{"formula": "YScCS", "sg": "P63mc", "xc": "HSE06", "computed bandgap [eV]": 0.6}
{"formula": "orthorhombic TaCuSi", "sg": "Imma", "xc": "r²SCAN", "computed bandgap [eV]": 0.0}
{"formula": "trigonal CoPtIrO6", "sg": "P-31c", "xc": "HSE06", "computed bandgap [eV]": 0.5}
{"formula": "cubic InCr2Te4", "sg": "Fd-3m", "xc": "r2SCAN+rVV10", "computed bandgap [eV]": 0.0}
{"formula": "corundum-type Co2O3", "measured": "Co2O3 (phase not stated): band gap = 1.8 eV (approximate value)", "xc": "HSE06", "computed bandgap [eV]": 3.6}
{"formula": "KRhH2Cl8", "sg": "P-1", "xc": "HSE06", "computed bandgap [eV]": 0.8}
{"formula": "monoclinic Rb2Cu2USe4", "sg": "C2/m", "xc": "HSE06", "computed bandgap [eV]": 1.7}
{"formula": "triclinic Li3TiV2O6", "sg": "P-1", "xc": "r2SCAN+U", "computed bandgap [eV]": 0.3}
{"formula": "cubic Mn2RhZn", "sg": "F-43m", "xc": "r²SCAN", "computed bandgap [eV]": 0.0}
{"formula": "monoclinic Ag5AsO6", "sg": "C2/m", "xc": "HSE06", "computed bandgap [eV]": 0.0}
{"formula": "rhombohedral Cs3Co2Br8", "sg": "R-3m", "xc": "HSE06", "computed bandgap [eV]": 0.0}
{"formula": "rhombohedral Li2BaV2O7", "sg": "R32", "xc": "HSE06", "computed bandgap [eV]": 5.1}
{"formula": "monoclinic FeIrAs6", "sg": "C2/m", "xc": "HSE06", "computed bandgap [eV]": 0.0}
{"formula": "monoclinic Cs2Ce2SnSe6", "sg": "C2/m", "xc": "r2SCAN+rVV10", "computed bandgap [eV]": 0.5}
{"formula": "CaPd2P2", "sg": "P4/nmm", "measured": "CaPd2P2 (ThCr2Si2 type, I4/mmm): band gap = 0 eV (a metal, no gap)", "xc": "HSE06", "computed bandgap [eV]": 0.0}
{"formula": "monoclinic PbGaNpO5", "sg": "C2/c", "xc": "HSE06", "computed bandgap [eV]": 2.9}
{"formula": "Ba2YCu3O7", "sg": "Pmmm", "xc": "HSE06", "computed bandgap [eV]": 0.0}
{"formula": "orthorhombic RaB2O4", "sg": "Pbcn", "xc": "r²SCAN", "computed bandgap [eV]": 4.8}
{"formula": "SrAgScTe3", "sg": "P21/m", "xc": "HSE06", "computed bandgap [eV]": 1.0}
{"formula": "tetragonal K4Ru2OF10", "sg": "I4/mmm", "xc": "HSE06", "computed bandgap [eV]": 1.9}
{"formula": "Cs4LiNp3O12", "sg": "Immm", "xc": "HSE06", "computed bandgap [eV]": 2.8}
{"formula": "Y4Cu2In5", "sg": "P2/m", "xc": "r²SCAN", "computed bandgap [eV]": 0.0}
{"formula": "hexagonal LuNiAl", "sg": "P-62m", "measured": "band gap = 0 eV (a metal, no gap)", "xc": "r²SCAN", "computed bandgap [eV]": 0.0}
{"formula": "hexagonal NaBeSb", "sg": "P63/mmc", "xc": "r²SCAN", "computed bandgap [eV]": 1.2}